crystal	space group	system	functional	remark	result
LiRb2Sb	F-43m	-	HSE06	-	theoretical Eg 1.45 eV
Hf2S5SeSn	P3m1	-	DD-r2SCANH	-	theoretical Eg 1.50 eV
GaSb	C2/m	-	HSE06	-	V/N 29.2 Å^3/atom
O6Ru2Sr	P-31m	-4.5% biaxial strain in the (0001) plane, other dimensions held	PBEsol	-	lowest optical-branch frequency at the BZ center (negative for an imaginary mode) 50.68 1/cm
GePt2	P-62m	on the lattice of Ni2Ge	optB88-vdW	-	density of states within about 0.2 eV of the Fermi energy 0.177 states/eV per atom
Hg2O4W	C2/c	-	HSE06	-	theoretical Eg 2.95 eV
CdCu2GeSSe3	Cm	at 1 GPa	HSE06	-	theoretical Eg 1.12 eV
Y2In3Ga3N8	P3m1	-	r2SCAN	-	CBM effective mass 0.16 m0
orthorhombic NiGe	Pnma	-0.8% biaxial strain in the (010) plane	PBEsol	without LO-TO splitting	maximum zone-center phonon frequency (no LO-TO splitting) 284 1/cm
Al2O6SnZn	R3	-	DD-r2SCANH	-	theoretical Eg 5.94 eV
AgK2NaO2	I4/mmm	-	PBEsol+D3	-	hole effective mass mh* harmonically averaged over directions 2.124 m0
Cu5W	R32	on the lattice of WPt5	LAK	-	electron spin polarization in an energy window around EF 21.24 %; largest on-site spin moment 1.987 Bohr magnetons
AlGa2Ni2	P-3m1	+1% biaxial strain in the (0001) plane, other dimensions held	r2SCAN	-	density of states within about 0.2 eV of the Fermi energy 0.251 states/eV per atom; elastic strain energy 2.901 meV per atom; half-trace of the in-plane stress tensor (compression negative) 3.299 GPa
CsF6Ge2K	Pm	-	r2SCAN	-	V/N 20.3 Å^3/atom
MoTaW2	Fm-3m	-	SevenNet-0 (machine-learned potential)	-	V/N 16.6 Å^3/atom
S4Se6Sn3Ti2	P3m1	on the lattice of Hf2Sn3S4Se6	PET-OMat-S+D3(BJ) (machine-learned potential)	without LO-TO splitting	maximum zone-center phonon frequency (no LO-TO splitting) 325 1/cm
Pt2SnY2	Immm	-	HSE06	-	density of states within about 0.2 eV of the Fermi energy 0.421 states/eV per atom
Li2MgIr3Ni3Ga3	Imm2	-	PBEsol	-	ΔEf -0.36 eV atom⁻¹
Sr2CaPbTe4	P2/m	+1.5% uniaxial strain along [001]	PBEsol	-	static dielectric constant ε0 17.3
GeSi5TaTi2	C2	-	LDA	-	V/N 14.1 Å^3/atom
O2SSeSnSr2	Cm	+1% biaxial strain in the (100) plane	PBEsol	-	elastic strain energy 1.403 meV per atom; half-trace of the in-plane stress tensor (compression negative) 1.087 GPa
CNRu2Ta2	Pm	-	r2SCAN	-	mean bond length between the Ta site and its 3 nearest neighbours 2.127 Å
NbScSe4	P2/c	-	PBEsol	-	bulk modulus K 56 GPa
AlAu2CaMg	I-4m2	-	MACE-MPA-0 (machine-learned potential)	without LO-TO splitting	maximum zone-center phonon frequency (no LO-TO splitting) 282 1/cm